{"compound": "antipolar orthorhombic (Pbca) HfO2 with Sc on 12.5% of the cation sites and Nb on 12.5% of the cation sites", "system": "stress-free, one quasi-random Hf24Sc4Nb4O64 cell", "method": "HSE06 on r²SCAN+rVV10 geometries", "remark": "not checked against measurements", "highest occupied level relative to that of the polar Pca2_1 phase, aligned at the anions [eV]": -0.10, "E_CBM − E_CBM(polar Pca21 phase), aligned at the anions [eV]": -0.11}
{"compound": "bare TiN(100) surface", "system": "recoil ejection of N from the surface, kick 25° from the outward normal at a random open azimuth to the N atom, which has 5 N-Ti bonds to the surface and is outermost, 0.71 nm² cell at 0 K", "method": "DFT (r2SCAN)", "remark": "not checked against measurements", "frozen-geometry removal energy E_rem of neutral N [eV]": 8.37}
{"compound": "Ge(110), with one H on each top Ge atom", "system": "etch step (*Ge)(*GeH)2GeH + H2O(g) → (*Ge)(*GeH)2Ge(OH) + H2(g) (H2O replacing H), 1.36 nm² cell", "method": "HSE06-D3(BJ)//r²SCAN+rVV10", "remark": "r2SCAN+rVV10 missed its lab check on barriers", "activation energy from the adsorbed state [eV]": 1.87, "TS energy relative to isolated reactants [eV]": 1.74, "reverse barrier from the adsorbed products [eV]": 1.72, "effective barrier (largest energy rise from an earlier to a later state along the pathway, including desorption) [eV]": 1.87}
{"compound": "PSG with a cation fraction P/(P + Si) of 1/9 (model Si32P4O74)", "system": "reaction Si-O + H2O → Si-OH + H-O of one molecule with one Si-O bond, at one 1.62 Å bond picked as typical, with the attacked Si bonded to 4 O, and the leaving O to 2 Si at an angle of 137° to the bond", "method": "PBE0-D3(BJ) on r²SCAN+rVV10 geometries", "remark": "the same calculation in r2SCAN+rVV10 missed its lab check on reaction energies; the glass is a bond-switching model; includes a lasting rearrangement of the glass", "E(product) − E(empty glass) − E(free molecule) [eV]": 0.22}